amorphous SiO2 with 4.1 F per nm², band of the Si-F stretch of F bonded to Si (mixed with the motion of the slab's own bonds; 4 modes per cell), 1.5 nm² cell / r2SCAN+rVV10 (remark: such values missed their lab check in r2SCAN+rVV10; one small patch, and a learned potential made the glass) / intensity-weighted mean harmonic frequency: 961 cm-1
gaseous ZnClBr⁻, doublet, anion of: bromochlorozinc / ωB97X-D3(BJ) / ω_1 (harmonic, 3 modes in ascending order): 82 cm-1 / ω_2 (harmonic, 3 modes in ascending order): 213 cm-1 / ω_3 (harmonic, 3 modes in ascending order): 296 cm-1